## gas-phase reaction MoHI3 → MoI2 + HI
transition-state theory on CCSD(T)//ωB97M-V results
remark: not checked against measurements; the program warned about an electronic state; the products need a change of spin
log10 of the high-pressure-limit rate constant in s⁻¹ at 200 °C: -14.9
log10 of the high-pressure-limit rate constant in s⁻¹ at 300 °C: -9.8
log10 of the high-pressure-limit rate constant in s⁻¹ at 400 °C: -6.2

## the gas-phase reaction NiHI → Ni + HI
transition-state theory on CCSD(T)//PBE0-D3(BJ) results
remark: not checked against measurements; the saddle lies below the separated products; spin-orbit coupling is treated only roughly; a ground state's spin is unsure; a large T1 diagnostic; the program warned about an electronic state
log10 of the high-pressure-limit rate constant in s⁻¹ at 200 °C: -5.9
log10 of the high-pressure-limit rate constant in s⁻¹ at 300 °C: -2.3
log10 of the high-pressure-limit rate constant in s⁻¹ at 400 °C: 0.1